DFT results

Compound  Functional  Grafting energy [eV per site]  Ionisation energy [eV]  Electron affinity (E_vac − EC) [eV]
Si(111) with coverages θ_H = 2/3 and θ_Cl = 1/3 at strain ε = +2.5%  Ours   (LDA)  -0.240  5.18  4.87
C-polar 3C-SiC(111) surface with CN, NC and P coverages of 1/3 ML each at a strain of +2%  VASP (PBE)  0.463  9.79  8.56
Ge(111) with coverages θ_As = 2/3 and θ_P = 1/3 at strain ε = +0.7%  Ours   (LDA)  0.381  5.31  5.31